First-principles data

[r²SCAN on r²SCAN+rVV10 geometries] fully H-covered Si(111) (one terminal H per top Si), surface Si atom (bonded to 2 Si, and to O and Cl of the adsorbate; 0.6 Å above the adsorbate-free surface's top heavy atom) beside reacted SOCl2 (split into ClOS (on Si) and Cl (on Si)), 0.87 nm⁻² coverage (remark: other products may be lower): Bader atomic charge q(Si) in the electronic ground state = 1.27 e, atoms-in-molecules (AIM) charge on Si with the core vacancy present and its charge counted = 0.58 e
[r²SCAN on r²SCAN+rVV10 geometries] bare GaN (10-10) substrate, Si atom (in Cl2HSi; bonded to H and 2 Cl, and to N of the surface) of reacted SiHCl3 (split into Cl2HSi (on Ga and N) and Cl (on Ga)), 1.01 nm⁻² coverage (remark: other products may be lower): Bader atomic charge q(Si) in the electronic ground state = 2.82 e, atoms-in-molecules (AIM) charge on Si with the core vacancy present and its charge counted = 2.26 e, gain in QTAIM electron population of the adsorbate due to the core hole (exaggerates the charge transfer) = 0.45